DFT results

4H-silicon carbide, Ta dopant on a Si site, +1 charged defect on a quasi-cubic Si site of the 4H lattice by DFT-PBEsol (remark: from a small supercell, whose images affect the defect strongly) → Ta self-force constant along the softest principal axis 28.6 eV/Å², on-site force constant of Ta along the intermediate principal axis 34.2 eV/Å², on-site spring constant k<sub>max</sub> of tantalum in the direction of greatest stiffness 34.2 eV/Å²
SiOₓ (amorphous, x = 1.5, cell formula Si<sub>44</sub>O<sub>66</sub>), one H2 molecule, static geometry at the minimum-energy site of one simulation cell, centre 2.94 Å from the closest atom of the guest-free glass, closest contact H···O = 2.70 Å by r2SCAN+rVV10 (remark: the glass is a bond-switching model) → harmonic vibrational frequency of the guest's highest mode with the glass atoms frozen 4340 1/cm, 2nd highest harmonic frequency of the guest (host atoms fixed) 310 1/cm, 3rd highest harmonic frequency from the guest-only partial Hessian 300 1/cm, 4th highest harmonic normal-mode frequency of the gas species with the glass network fixed 190 1/cm, 5th highest harmonic normal-mode frequency of the gas species with the glass network fixed 130 1/cm